Computed values

quadruple perovskite BiCu3Cr4O12 (space group Im-3)
functional: hybrid DFT (HSE06)
magnitude of the largest Cr magnetic moment within atomic spheres: 2.34 Bohr magnetons

Ca4BiAs2 (calcium bismuth arsenide) (space group I-42d)
functional: r2SCAN+rVV10
formation energy from the elements: -1.21 eV per atom

ordered Ba0.2Sr0.8FeO3 (space group P4/mmm)
functional: r2SCAN+U
5d-projected local density of states at the Fermi level per eV per barium atom: 0.002
4d-projected local density of states at the Fermi level per eV per strontium atom: 0.002
3d-projected local density of states at the Fermi level per eV per iron atom: 0.10
2p-projected local density of states at the Fermi level per eV per oxygen atom: 0.15

BaAg2HfS4 (barium silver hafnium sulfide) (space group I222)
functional: r2SCAN+SOC
energy separation of the spin-split valence bands: 0.00 meV
valence-band spin-splitting coefficient α: 0.10 eV Å
conduction-band spin splitting: 25 meV

Y2AgC (yttrium silver carbide) (space group R-3m)
functional: DFT (r2SCAN)
site-resolved magnetic moment (Y): 0.09 Bohr magnetons
site-resolved magnetic moment (Ag): 0.07 Bohr magnetons
site-resolved magnetic moment (C): -0.05 Bohr magnetons

Y-Pd-In compound Y3Pd12In (space group P4/mmm)
functional: DFT (r2SCAN)
imaginary part of the interband dielectric function at 0.5 eV: 64
imaginary part of the interband dielectric function at 0.75 eV: 24
imaginary part of the interband dielectric function at 1 eV: 17
imaginary part of the interband dielectric function at 1.25 eV: 12
imaginary part of the interband dielectric function at 1.5 eV: 14
imaginary part of the interband dielectric function at 2 eV: 21

IrPt2Al3 (space group P4/mmm)
functional: DFT (r2SCAN)
imaginary part of the interband dielectric function at 0.5 eV: 57
imaginary part of the interband dielectric function at 0.75 eV: 23
imaginary part of the interband dielectric function at 1 eV: 20
imaginary part of the interband dielectric function at 1.25 eV: 17
imaginary part of the interband dielectric function at 1.5 eV: 11
imaginary part of the interband dielectric function at 2 eV: 8.6

GeSbSe (space group C2/m)
functional: r2SCAN+rVV10
elastic stiffness constant C46: -6.0 GPa

ordered Rb0.5Li0.5LaO2 (space group Cmcm)
functional: r2SCAN shifted to the HSE06 gap
threshold energy for direct absorption of 1 per micrometer: 5.04 eV
theoretical offset of the absorption onset above the band gap: 0.37 eV
threshold energy for direct absorption of 10 per micrometer: 5.87 eV
589 nm absorption coefficient due to k-conserving transitions: 0.00 per μm
maximum theoretical PV efficiency for a 0.5-micrometer-thick absorber (direct absorption only): 0.0 %

Ti-Pd-Pt compound Ti2Pd3Pt (space group Cmmm)
functional: DFT (r2SCAN)
average net Bader charge per Ti atom: 1.46 e
average net Bader charge per Pd atom: -0.67 e
average net Bader charge per Pt atom: -0.89 e

Mn(NH3)2Cl2 (space group C2/m)
functional: r2SCAN+U+rVV10
net magnetization: 0.00 μ_B/atom

Rh-Pt-In compound RhPt6In (space group C2/m)
functional: hybrid DFT (HSE06)
theoretical bandgap: 0.00 eV

MgHg2F6 (magnesium mercury fluoride) (space group P42/mnm)
functional: hybrid DFT (HSE06)
theoretical E_g^dir: 3.87 eV
theoretical SOC-corrected band gap: 3.48 eV
theoretical spin-orbit-corrected direct band-gap energy: 3.67 eV

Nb2Cr3Al (space group R-3m)
functional: DFT (r2SCAN)
bare conduction-electron plasma energy E_p: 4.22 eV
minimum unscreened plasma energy over polarizations: 3.87 eV
lowest plasmon excitation energy: 9.20 eV
solar absorptance at zero transmittance: 37 %
luminous transmittance of a 10 nm thick film: 13 %
width of the hyperbolic region: 0.00 eV

Pd-Au-In compound Pd5AuIn2 (space group Pbam)
functional: DFT (r2SCAN)
density of states at the Fermi level: 0.34 per eV per atom

Hf-Ti-Mo-Al compound HfTiMoAl (space group F-43m)
functional: DFT (r2SCAN)
Hf 5d electron count per atom (filled states): 3.1
mean energy of the filled hafnium 5d states measured from the Fermi level: -2.00 eV
Ti 3d electron count per atom (filled states): 2.8
mean energy of the filled titanium 3d states measured from the Fermi level: -1.48 eV
Mo 4d electron count per atom (filled states): 5.5
mean energy of the filled molybdenum 4d states measured from the Fermi level: -1.62 eV